Calculated properties

[DFT (PBEsol)] CsGaSe₂ (#15), at 2 GPa (remark: without LO-TO splitting): maximum zone-center phonon frequency (no LO-TO splitting) = 291 cm⁻¹
[r2SCAN meta-GGA] ditungsten nitride (#194), +0.8% biaxial strain in the (0001) plane: density of states within about 0.2 eV of the Fermi energy = 0.605 states/eV per atom, strain energy = 3.630 meV/atom, avg. in-plane stress (+ = tension) = 5.897 GPa
[r2SCAN meta-GGA] Mg3BN3 (P63/mmc), -3% biaxial strain in the (0001) plane, other dimensions held: theoretical band gap = 2.1 eV
[HSE06 hybrid DFT] AgMnInS3 (P1), +1% biaxial strain in the (001) plane: net spin moment = 0.0 μ_B/atom
[Stillinger-Weber (force field)] Cd5S2Se2Te (Imm2): lowest zone-center optical phonon frequency (negative if imaginary) = 52.58 cm⁻¹
[DFT (PBEsol)] BaZn₂GeGa (#107): lowest zone-center optical phonon frequency (negative if imaginary) = 61.61 cm⁻¹, ρph(300 K) in the ab plane = 22.58 uOhm cm, phonon-limited resistivity along the c axis at 300 K = 29.68 uOhm cm, EPC constant λ = 0.462, electronic MFP λe (T = 300 K) = 7.611 nm
[PBEsol+DMFT] CuAgCoBr4 (I-4), +3% uniaxial strain along [110]: theoretical band gap = 2.3 eV
[DFT-LDA] NiPdAu₂In₈ (#139), on the lattice of NiPdAu2Sn8: theoretical band gap = 0.0 eV
[PBEsol+SOC] V3CrRu4 (Im-3m): density of states within about 0.4 eV of the Fermi energy = 1.292 states/eV per atom, maximum spin magnetic moment on a single atom = 2.364 Bohr magnetons, largest orbital moment magnitude on any atom = 0.005 Bohr magnetons
[HSE12] BaSrCrTaO₆ (#216), at 4 GPa (remark: not the ground state): theoretical band gap = 4.4 eV
[PBE0] Na₂CdCl₂Br₂ (#139): theoretical band gap = 4.5 eV
[r2SCAN meta-GGA] Rh₂PdAuNi₄Ge₄ (#107), +0.8% biaxial strain in the (001) plane: strain perpendicular to the (001) plane = -0.732 %
[HSE06 hybrid DFT] BaCa₃Ir₂Ag₂N₂ (#69): volume = 21 Å3/atom
[MACE-MPA-0 (machine-learned potential)] Zr2GaN (R3m): volume = 16 Å3/atom
[r2SCAN+D3(BJ)] Mg4SO3 (Amm2): volume = 14 Å3/atom
[DFT (PBEsol)] dimolybdenum nitride (#166), at 4 GPa (remark: without LO-TO splitting): maximum zone-center phonon frequency (no LO-TO splitting) = 647 cm⁻¹
[GAM] cadmium(II) selenide (#136): max. Γ phonon freq. (computed cell) = 170.8 cm⁻¹
[r2SCAN+SOC] BaZrS3 (Cmmm): ΔEf = -2.1 eV/atom
[r2SCAN meta-GGA] lithium hydrogen fluoride (#166) (remark: doubtful: two programs disagree under PBEsol; without LO-TO splitting): maximum zone-center phonon frequency (no LO-TO splitting) = 1524 cm⁻¹
[vdW-DF3-opt1] Na₂AuPO₄ (#121), on the lattice of Na2AgPO4: theoretical lowest direct bandgap = 1.358 eV
[HSE06+D3(BJ)] Sn₂ZrSe₅Te (#8) (remark: doubtful): theoretical band gap = 0.2 eV
[HSE06 hybrid DFT] InGa₂Al₃As₆ (#156): theoretical lowest direct bandgap = 1.221 eV
[r2SCAN+D3(BJ)] Ti2VSi2Ge (Cmmm): volume = 14 Å3/atom
[DFT (PBEsol)] Ta₄NbW (#12), +0.8% biaxial strain in the (010) plane: volume = 17 Å3/atom